r2SCAN meta-GGA predicts that Pt3RhW2 [No. 25] has a magnetization M of 0.00 μ_B/atom.

r2SCAN meta-GGA predicts that the (110) VCsN2 surface [No. 227] has a surface formation energy of 1.22 J/m².

r²SCAN+rVV10 gives PdNa2H4 [No. 123] a magnetization M of 0.00 μ_B/atom.

r2SCAN meta-GGA gives the (102) SnRb4O4 surface [No. 19] a surface formation energy of 0.32 J/m².